Formula	Case	Functional	Remark	C_Q(¹⁷O) [MHz]
amorphous InGaZnO4 quenched at 3 K/ps	O atom (bonded to 2 In and 2 Zn; 3.24 Å from the defect) at interstitial H (charge +1; as a hydroxyl; nearest metals Zn at 2.3 Å, Ga at 2.4 Å, In at 2.5 Å, In at 2.8 Å and Zn at 3.0 Å)	LAK on r2SCAN geometries	such values missed their lab check; a learned potential made the glass; includes a lasting rearrangement of the glass; the sign means little, as η is near 1	-2.04